Calculated properties

ωB97M-V//ωB97X-D3(BJ) gives the gas-phase dissociative electron attachment e⁻ + Ir(acac)(CO)2 → Ir(CO)2 + acac⁻ (acac: acetylacetonato) (remark: not checked against measurements) a thermochemical threshold energy at 0 K of 1.65 eV.
rev-vdW-DF2 predicts that the band of the symmetric C-H stretch of CH3 bonded to N (6 modes per cell) at the reacting site after the step O-H* + Hf(NMe2)4 → O-Hf(NMe2)3* + HNMe2 on Ge(100)-(2×1):H,OH (one of each per dimer, OH at the same end of every dimer in a row) (1.3 nm² cell) (remark: the product may have lower forms) has a mean length of the stretching bonds of 1.110 Å.
B2GP-PLYP-D3(BJ)//ωB97X-D3(BJ) gives the gas-phase ion-pair formation e⁻ + SbO(OH) → Sb(OH)⁺ + O⁻ + e⁻ (remark: not checked against measurements) a thermochemical threshold energy at 0 K of 11.39 eV.
harmonic transition-state theory on r²SCAN+rVV10//rev-vdW-DF2 predicts that CH3CCH(a) → CH3CC(a) + H(a) on the Mo(321) facet (remark: the same calculation in rev-vdW-DF2 missed its lab check on barriers) has a log10 of the forward rate constant in s⁻¹ (200 °C) of 7.0, a log10 of the forward rate constant in s⁻¹ (300 °C) of 8.1, a log10 of the forward rate constant in s⁻¹ (400 °C) of 8.8, a log10 of the backward rate constant in s⁻¹ (300 °C, per site at unit coverages) of 3.3 and a log10 of the reaction probability per collision from the gas (300 °C) of 0.0.
RPBE//rev-vdW-DF2 predicts that the CH3N(CH2)CHCHN(CH2)CH3* → CH3N(CH2)CHCN(CH2)CH3* + H* step on the Ni-terminated δ-Ni2Si(100) slab (axes b < a < c) (remark: not checked against measurements) has a reaction energy (each species adsorbed separately) of 0.97 eV.
PBEsol predicts that a 3-atom Mo cluster on α-cristobalite SiO2(101) at 4.9 Cl nm⁻² (lowest form found, unreacted with the surface) (remark: the same calculation in r2SCAN+rVV10 missed its lab check; rests on an intact structure that is metastable against reacting with the surface; the flat form isn't level) has a binding energy per atom against isolated adatoms (positive if bound) of 2.63 eV, an energy to detach one atom as an isolated adatom of 3.25 eV, an energy per atom relative to the bulk metal of 4.39 eV and a binding energy per atom against free atoms (positive if bound) of 2.73 eV.
PBEsol predicts that YCo2Si2 in I4/mmm (remark: not checked against measurements) has a squared Drude plasma energy (along a) of 12.0 eV² and a squared Drude plasma energy (along c) of 23.3 eV².
HSE06 gives the Y_Si defect in zincblende Ge0.5Si0.5 (remark: not converged with the cell's size; a charge may not be stable; not checked against measurements) a zero phonon line (electron capture at charge 0) of 0.75 eV, a relaxation energy (electron capture at charge 0) of 0.30 eV, a mean phonon energy (electron capture at charge 0) of 18 meV, a lower bound on the Huang Rhys factor (electron capture at charge 0) of 16.8, a classical barrier to nonradiative capture (electron capture at charge 0) of 0.16 eV and an emission peak if radiative (electron capture at charge 0) of 0.45 eV.
r²SCAN+rVV10 on rescaled rev-vdW-DF2 geometries gives In-substituted W(110) (one host atom replaced in the top layer) (remark: the same calculation in rev-vdW-DF2 missed its lab check on pure metals) a substitution energy (In taken from gaseous InH3 minus 3/2 H2, W returned to solid W) of -3.00 eV and a segregation energy (from the like site 4.4 Å deep, negative if this site is favored) of -2.83 eV.
r2SCAN gives an In atom (bonded to 5 O; 3.14 Å from the defect) at an O vacancy (charge 0; the missing O was bonded to 2 In and 1 Ga; nearest metals Ga at 1.6 Å, In at 1.8 Å, In at 1.9 Å, In at 3.1 Å and Ga at 3.3 Å) in amorphous 4:2:3 indium-gallium-zinc oxide (remark: such values missed their lab check, which had only other elements; a learned potential made the glass) a quadrupole coupling C_Q of ¹¹⁵In of 205 MHz and a field-gradient asymmetry η of 0.33.
scalar-relativistic ωB97M-V gives a free pair of neutral phosphorus and barium atoms (lowest electronic state found, relative to the separate atoms) (remark: not checked against measurements) an interaction energy (1.2 Å apart) of 76.44 eV, an interaction energy (1.3 Å apart) of 51.57 eV, an interaction energy (1.4 Å apart) of 34.05 eV, an interaction energy (1.5 Å apart) of 22.20 eV, an interaction energy (1.6 Å apart) of 14.25 eV and an interaction energy (1.8 Å apart) of 5.213 eV.
rev-vdW-DF2 gives W in place of one Si atom 4.9 Å below the Ni/Si-terminated NiSi(111) surface (axes b < a < c) (remark: this method missed its lab check on pure metals) a substitution energy (W taken from solid W, Si returned to solid Si) of 2.99 eV.
PBEsol predicts that wurtzite Al0.75Sc0.25N with Ga on 8.33% of the cation sites ((0001) film at +3% biaxial strain, one quasi-random Al32Sc12Ga4N48 cell, single domain) (remark: not checked against measurements) has a piezoelectric constant e33 of 3.29 C/m², a piezoelectric constant e31 of -0.65 C/m², a piezoelectric constant e15 of -0.11 C/m² and a piezoelectric constant e31,f of a clamped film of -3.18 C/m².
PBEsol on r²SCAN+rVV10 geometries predicts that an unsupported 4-cation-layer ZrO2 (111) slab cleaved from the centrosymmetric orthorhombic Pbcn phase (indexed on a 5.0 × 5.6 × 5.2 Å cell, bare) (remark: not checked against measurements; the Pbcn crystal isn't quite a minimum; it may have no barrier to the lower form; only metastable) has a surface energy (mean of both faces) of 1.24 J/m², an energy relative to the bulk monoclinic (P21/c) phase of 626.5 meV per cation and a magnitude of the difference between its faces' vacuum levels of 0.00 eV.
a collision-limit estimate on CCSD(T)//PBE0-D3(BJ) gives the gas-phase reaction BiCl2(SMe) → BiCl2 + SMe (remark: not checked against measurements) a log10 of an upper bound on the high-pressure rate constant in s⁻¹ (200 °C) of -5.2, a log10 of an upper bound on the high-pressure rate constant in s⁻¹ (300 °C) of -1.1 and a log10 of an upper bound on the high-pressure rate constant in s⁻¹ (400 °C) of 1.8.
HSE06 on r²SCAN geometries predicts that an O atom (neighbours Ga at 1.84 Å (which has 4 O), Ga at 1.91 Å (5 O), Ga at 1.96 Å (3 O); 3.28 Å from the defect) at an O vacancy (charge +1; the missing O was bonded to 3 Ga; nearest metals Ga at 1.7 Å, Ga at 2.5 Å, Ga at 2.6 Å, Ga at 3.6 Å and Ga at 3.6 Å) in amorphous Ga2O3 (remark: not checked against measurements; a learned potential made the glass; this form is never the stable one in HSE06) has an isotropic ¹⁷O hyperfine coupling of -79.9 MHz, a principal ¹⁷O hyperfine value (smallest in size) of -70.2 MHz, a principal ¹⁷O hyperfine value (middle in size) of -70.4 MHz and a principal ¹⁷O hyperfine value (largest in size) of -98.9 MHz.